Calculated properties

- C14 Laves phase CaLi2 (P63/mmc), on the lattice of CaMg2: PET-OMat-S (machine-learned potential) bulk elastic modulus 16 GPa
- SiGe (Imm2, orthorhombic): LDA bulk elastic modulus 86 GPa
- Ru3Pt (Pm-3m, cubic), lattice fixed to that of Fe3Pt: MACE-MPA-0 (machine-learned potential) bulk elastic modulus 520 GPa
- beta-silicon nitride (P63/m, hexagonal), P63 starting geometry: LDA bulk elastic modulus 247 GPa [observed: bulk modulus 234 GPa (β)]
- β-mercury sulfide: PBEsol bulk elastic modulus 61 GPa [observed: HgS (cinnabar): bulk modulus 19.4 GPa (isothermal, powder XRD)]
- divanadium carbide (P-3m1, trigonal): PBEsol bulk elastic modulus 236 GPa
- Sc6AlN7 (C2/m, monoclinic): SevenNet-l3i5 (machine-learned potential) bulk elastic modulus 204 GPa
- ZrZn3 (Pm-3m, cubic): LDA bulk elastic modulus 121 GPa